[ωB97M-V//ωB97X-D3(BJ)] gaseous SnMe3(OSiH3), name: trimethyl(siloxo)tin (remark: not checked against measurements; the ion is at best metastable; a dipole-bound anion wouldn't show in this basis): adiabatic electron affinity = -0.07 eV
[PBE0-D3(BJ)] gas-phase reaction Al(Me-amd)Cl2 → Al(Me-amd)Cl + Cl, Me-amd: N,N'-dimethylacetamidinate (remark: not checked against measurements): 298 K enthalpy of reaction = 507.3 kJ mol⁻¹, reaction entropy at 298 K and 1 bar = 142 J/(mol K)
[scalar-relativistic r²SCAN] an isolated pair of neutral Re and Hg atoms, lowest electronic state found, spin-unrestricted: net number of unpaired electrons at 0.45 Å = 1, net number of unpaired electrons at 0.5 Å = 1, net number of unpaired electrons at 0.6 Å = 1, net number of unpaired electrons at 0.7 Å = 3, net number of unpaired electrons at 0.8 Å = 3, net number of unpaired electrons at 0.9 Å = 3
[ωB97X-D3(BJ)] gaseous SiMe(OMe)3⁺, doublet, cation of: trimethoxy(methyl)silane: Hirshfeld charge q(Si) = 0.59 e, Hirshfeld charge of the methyl ligand = 0.06 e, algebraically smallest sum of Hirshfeld atomic charges over one CH₃O ligand = -0.03 e, maximum methoxo ligand charge (Hirshfeld) = 0.19 e, Si Hirshfeld spin population = 0.01, Hirshfeld spin population of the methyl group = 0.00
[RPBE-D3//r²SCAN+rVV10] octafluorocyclobutane adsorbed on Si(110), with one H on each top Si atom, molecular adsorption, coverage 0.80 nm⁻² (remark: not checked against measurements): binding energy to the surface (negative if bound) = -0.18 eV
[GGA-PBEsol] hydroxylated monoclinic HfO2(-111) slab carrying 2.3 bridging and 2.3 terminal OH groups per square nanometer, band of the bend of OH bonded to Hf (3 modes per cell) at the reacting site before the step O-H* + HfI4 → O-HfI3* + HI, 1.3 nm² per periodic cell (remark: not checked against measurements; rough, from few k-points): IIR per cell (in-plane, x + y) = 240 km/mol
[ωB97M-V/SMD//B3LYP-D4 with 12 explicit outer waters] formation of [AlCl2(H2O)4]⁺ from [AlCl(H2O)5]²⁺ and Cl⁻ in water with loss of H2O (remark: this method missed its lab check; the method's mean absolute error on like measurements is 1.8 log units; a structure keeps a stray imaginary mode): log10 of the association constant at 25 °C = -5.9, ΔrG⦵(25 °C) = 33.7 kJ mol⁻¹
[transition-state theory on HSE06-D3(BJ)//r²SCAN+rVV10] amorphous Si3N4 surface with 4.3 NH2 nm⁻² and 4.3 NH nm⁻², Mo(CO)6 adsorbed on a full inhibitor layer of butanoic acid (bound by nPrCOOH + NH2* → C4H7O2* + NH3; 4.3 per nm²), cell footprint 1.16 nm², gas pressure set to 10 Pa (remark: not checked against measurements; one patch of a glass that a learned potential made; the slab has a lower form; with estimated vibrations): common logarithm of the fraction of sites occupied by the intact molecule at equilibrium at 250 °C, disregarding reactions = -8.3
[LDA] MoSe2 multilayer with 3 layers ordered AbA, CaC, AbA from bottom to top, anions in capital letters, lowest plane first, gate-doped equally from both sides, carrier distribution at 300 K, atoms not allowed to move (remark: not checked against measurements): fraction of carriers in layer 1 from the bottom at an electron density of 1×10¹³ cm⁻² = 0.24, fraction of carriers in layer 2 from the bottom at an electron density of 1×10¹³ cm⁻² = 0.52, fraction of carriers in layer 3 from the bottom at an electron density of 1×10¹³ cm⁻² = 0.24, fraction of carriers in layer 1 from the bottom at an electron density of 3×10¹³ cm⁻² = 0.26, fraction of carriers in layer 2 from the bottom at an electron density of 3×10¹³ cm⁻² = 0.49, fraction of carriers in layer 3 from the bottom at an electron density of 3×10¹³ cm⁻² = 0.26
[RPBE//r²SCAN+rVV10] fluorinated (010)-oriented beta-phase Ga2O3, fluorine areal density 11.6×10¹⁴ cm⁻², reaction Ga* + 3 F* + 2 H(Me2amd)(g) → Ga vacancy + GaF(Me2amd)2(g) + 2 HF(g) (Me2amd = N,N'-dimethylacetamidinate) at a top Ga atom (originally bonded to 3 F and 2 O), 1.37 nm² slab cell (remark: r2SCAN+rVV10 missed its lab check on which materials etch; the surface is metastable, as it has a lower form): energy change of the overall reaction per etched atom = 2.18 eV
[PBE0-D3(BJ)] gaseous CH2CHCHCCCH2: r_min(C–H) = 1.080 angstrom, largest C-H bond distance = 1.09 angstrom, minimum C-C distance = 1.260 angstrom, max. C-C bond length = 1.44 angstrom
[optB88-vdW//r²SCAN+rVV10] bare TiN(100), MoF6 adsorbed on a full inhibitor layer of bis(dimethylamino)dimethylsilane (bound by SiMe2(NMe2)2 → SiC4H12N* + C2H6N*; 1.1 per nm²), 1.78 nm² cell (remark: not checked against measurements; its electronic state is in doubt): E_ads of the molecule (negative = bound) = -4.56 eV
[TASK on r²SCAN+rVV10 geometries] a shorted capacitor of polar (Pca21) Hf0.5Zr0.5O2 (001) between W(110) electrodes, 8 cation planes thick, ordered alloy, bcc W strained to fit the film, abrupt single-domain model, polarization counted from cubic fluorite, with 1 O added for each outermost cation at its top interface, at the top electrode (remark: the same calculation in r2SCAN+rVV10 missed its lab check; includes any change in the interface's bonding): switching-induced shift of the electron injection barrier (P away from minus toward the electrode) = 0.81 eV
[r²SCAN] InAs:Te (F-43m, N_Te = 5.6×10²⁰ cm⁻³, 3.12% of As sites), neutral dopants in a periodic supercell, lattice constants fixed at the undoped r2SCAN+rVV10 values, without SOC (remark: not checked against measurements; the sampled k-points may miss some valleys): electron Fermi energy referenced to the conduction band edge = 1.293 eV
[B2GP-PLYP-D3(BJ)//ωB97X-D3(BJ)] gaseous Nb(O)H2, name: dihydridooxoniobium (remark: not checked against measurements; an electronic state is unsure): negative-ion vertical detachment energy = 1.75 eV
[harmonic transition-state theory on r²SCAN+rVV10//rev-vdW-DF2] reaction W((CH3)3CN)2* → W((CH3)3CN)* + (CH3)3CN* on Si-terminated tetragonal WSi2(112) (remark: the same calculation in rev-vdW-DF2 missed its lab check on barriers; a much lower path may exist): lg(k_fwd/s⁻¹) at 200 °C = -6.5, lg(k_fwd/s⁻¹) at 300 °C = -3.0, lg(k_fwd/s⁻¹) at 400 °C = -0.6, log₁₀(k_−1/s⁻¹), reverse step, per site with θ = 1 for each reacting adsorbate, T = 300 °C = -3.0
[RPBE + dilute-defect thermodynamics] Al8Mo3 [C2/m], Al excess of 0.2 at.%, monoclinic cell setting with β = 101° (remark: the same calculation in r2SCAN missed its lab check on diffusion in compounds; a lower path may exist): effective activation energy for diffusion via Mo vacancies along the b axis at 300 °C (formation + migration) = 3.72 eV, Q_eff ∥ b (300 °C, Al antisite-vacancy pair, formation + migration) = 3.68 eV, Q_eff ∥ b (300 °C, Mo antisite-vacancy pair, formation + migration) = 6.44 eV, effective Ea of diffusion by the divacancy mechanism at 300 °C, b direction, sum of formation and migration energies = 4.89 eV, Q_eff for Mo interstitial-mediated diffusion, ∥ b, 300 °C (E_f + Em) = 7.11 eV
[r²SCAN] 1L-SnTe in the SnS-type phase, εxx = εyy = +4%, non-polar configuration with a and b of the polar phase (remark: not checked against measurements): ΔE vs. the polar structure = 148.63 meV per 4-atom cell
[PBEsol on HSE06 geometries] SiO2 on InGaZnO4 (both amorphous, model 2), model's only O atom bonded to one Ga, one Si and one Zn in the amorphous SiO2 in a stack (remark: atoms' shifts narrowly missed their lab check; one small model of the interface; includes this model's interface dipole): initial-state O 1s core-level shift relative to the mean line inside amorphous InGaZnO4 = -0.55 eV
[ωB97M-V//ωB97X-D3(BJ)] gas-phase ion-pair formation e⁻ + Ti(NMe2)2(OH)2 → Ti(NMe2)(OH)2⁺ + NMe2⁻ + e⁻ (remark: not checked against measurements): thermochemical threshold Eth(0 K) = 9.10 eV
[DD-r²SCAN] HfZrO4 [Pc], F_O-C_O, ordered phase of the alloy, minimum-energy defect configuration at each q (remark: not checked against measurements): transition level ε(-/2-) measured from the VBM = 5.98 eV, pressure coefficient of ε(-1/-2) − EV = 22 meV/GPa, pressure coefficient of the (-1/-2) transition level relative to the conduction band, as depth below the CBM = -8 meV/GPa
[B2GP-PLYP-D3(BJ)//ωB97X-D3(BJ)] gaseous TaFCl3⁻, singlet, anion of: trichlorofluorotantalum: singlet-to-triplet electronic energy change = 0.28 eV
[r²SCAN with semicore states] amorphous GaZnO_x (Ga/Zn = 1/2), O atom (bonded to 4 Zn at 2.01 to 2.04 Å), pristine, quenched model 1 (remark: such values missed their lab check; a learned potential made the glass): nuclear quadrupole coupling constant C_Q of ¹⁷O = 3.57 MHz
[r²SCAN + transition-state theory with a kT/h prefactor] Si dangling bond back-bonded to three O atoms near the interface of SiO2 on Si0.5Ge0.5(001) strained to Si, 3.6 Å into the amorphous SiO2 from interface 2, total charge 0, reaction: Si• + H2O → Si-OH + H (remark: one path at one site in one model; an end point may not be fully relaxed; not checked against measurements): log10 kr (s⁻¹, ZPE-corrected, T = 125 °C) = 3.0, log10 kr (s⁻¹, ZPE-corrected, T = 400 °C) = 7.3